DFT results

Cd5Zn2SSe6 (R3m)
functional: B3LYP
computed largest spacing between adjacent energy levels near the Fermi level: 1.892 eV
computed electronic gap between occupied and empty levels: 1.892 eV

monoclinic BiSb₃SeTe₅ (No. 8), 2D form, 1 layer
functional: PBE+D3(BJ)
computed band gap: 0.7 eV

ScInN2 (Pmmn)
functional: LDA
unit cell dimension a: 3.221 Å
b lattice parameter: 4.534 Å
unit-cell parameter c: 6.355 Å

Sr4MgZnN4 (Cmmm), (100) surface, 10.8 Å film
functional: r2SCAN
mean NN distance: 2.165 Å
separation of the film's two opposite outermost atomic planes: 8.608 Å
minimum distance between any two atoms: 1.842 Å

monoclinic ScTaS₆ (No. 6)
functional: SevenNet-l3i5+D3(BJ) (machine-learned potential)
E_f: -1.1 eV atom⁻¹

tetragonal Ti₂CTe₂ (No. 139)
functional: rVV10
volume: 23 A^3/atom

Fe3Co2Ni (P4/mmm), Pt substituting for Fe (next to 4 Co, 6 Fe and 4 Ni), 16.7% Pt
functional: AM05
density of states N(E) averaged over approximately EF ± 0.4 eV: 0.957 states/eV per atom
electron spin polarization in an energy window around EF: -53.16 %
total magnetization of the cell: 21.81 μ_B
maximum site-projected spin moment: 2.942 μ_B

thallium iodide, (110) thin film, about 15 Å thick, with Rb for the outermost Tl
functional: WC
computed lowest direct band-gap energy E_dir: 2.138 eV

CsKCl2 (C2/m)
functional: LDA
average high-frequency dielectric constant: 2.985
long-wavelength refractive index n∞ averaged over polarisation directions: 1.728

orthorhombic BaThBr₆ (No. 51), neutral Br vacancy (VBr) (7-fold site), 32-atom cell, from the pure elements
functional: SevenNet-l3i5 (machine-learned potential)
remark: doubtful: it includes the strain energy of another functional's geometry
E_f: 1.8 eV

YScN2 (P4/mmm), (110) surface, 7.1 Å film
functional: PBE
electron affinity (EA): 3.0 eV

tetragonal Sn₃Si (110) surface (No. 122), 5.6 Å film
functional: PBEsol
electron work function: 4.2 eV